In3O2F5 in Pnma was studied in r2SCAN, where its average phonon frequency of the In atoms equals 173 1/cm, its average phonon frequency of the O atoms equals 462 1/cm and its average phonon frequency of the F atoms equals 293 1/cm. Within r2SCAN, Y2Hf2O5Se2 in I4/mmm (remark: without LO-TO splitting) is found to have a highest-frequency Γ mode without LO–TO splitting of 859 1/cm. Within r2SCAN, BaUO4 in Pbcm is found to have a position of the strongest infrared absorption band of 441 1/cm, an absolute infrared intensity of the most intense band of 1300 km/mol, a ΣI_IR of 5897 km/mol and a highest polar longitudinal optical phonon frequency of 812 1/cm. Within r2SCAN, SrCa2F6 in I4/mmm is found to have an electron polaron coupling constant α of 3.89, an electron polaron stabilization energy of 225 meV, a polaron mass for electrons of 1.5 m_e and a mean LO phonon frequency ωLO of 55 meV. ordered Mg0.25Hg0.25Zn0.5Se in I-42m (at 300 K) was studied in r²SCAN+rVV10, where its cubic force at classical thermal amplitudes (% of harmonic) equals 23, its four-phonon scattering as a percentage of all scattering of heat-carrying phonons equals 25 and its 100 × κC/(κP + κC) equals 4. Within r²SCAN and HSE06, GaRuSbO6 in P4_2nm is found to have a static dielectric constant ε0 of 14.6. Within r2SCAN, cubic double perovskite Ba2ZnWO6 (at 600 K) is found to have a median heat-carrier MFP of 4.5 nm, a median vg (heat carriers) of 2.6 km/s and a thermal-conductivity-weighted median phonon lifetime of 2.1 ps. Within HSE06 with spin–orbit coupling, electrons in Ba(N3)Cl in P21/m is found to have a Seebeck coefficient at 600 K and a carrier concentration of 1e+18 cm⁻³ of -588 μV K⁻¹, a Seebeck coefficient at 600 K and a carrier concentration of 1e+19 cm⁻³ of -391 μV K⁻¹, a Seebeck coefficient at 600 K and a carrier concentration of 1e+20 cm⁻³ of -201 μV K⁻¹ and a Seebeck coefficient at 600 K and a carrier concentration of 1e+21 cm⁻³ of -55 μV K⁻¹.